Within vdW-DF-C09, Ir2BiAsS2 (P21) (remark: doubtful: it includes the strain energy of another functional's geometry) is found to have a ΔHf of -0.42 eV/atom. Within r2SCAN, Sn2Cd6Se6TeS (Imm2, orthorhombic) (constrained to the Sn2Ge6Se6TeS lattice) is found to have a N(E) within ~0.4 eV of EF of 0.131 states/eV per atom. Within DD-r2SCANH, K2TaNbO6 (Cm, monoclinic) (uniaxial strain ∥ [001]: -1%) is found to have a calculated min. direct gap of 4.470 eV. Within r2SCAN, YFeGa (P4/nmm, tetragonal) (under biaxial strain of -1% in the (110) plane) is found to have an ε⊥ (normal to the (110) plane) of 0.452 %.